Computed values

1. lithium strontium antimonide (LiSrSb2) [Pnma]: r2SCAN+rVV10 volume per atom 28.5 Å^3/atom
2. DyWB4 [Pbam]: DFT-r2SCAN E_f -0.65 eV/atom
3. paraelectric Sn2P2S6: r2SCAN+rVV10 volumetric mass density 3.55 g/cm3, formation energy ΔEcp relative to the most competing phases -23 meV/atom, cohesive energy Ec 3.67 eV/atom [experiment: Sn2P2S6 (Pc): density = 3.54 g/cm³ (298 K)]
4. niobium silicide (Nb5Si4) [P41212], (101) surface: DFT-r2SCAN surface energy per unit area 1.95 J m⁻²